First-principles data

Compound  Symmetry  Case  Method  Result
Y2IrRh  No. 123  neutral Vac_Ir, 32-atom cell, chemical potentials of the pure elements  DFT-r2SCAN  formation energy E_f 1.41 eV
BaIrIn4  No. 51  Ge_In (next to 2 Ir), substituted fraction x = 1/16  DFT-r2SCAN  density of states within about 0.4 eV of the Fermi energy 0.288 states/eV per atom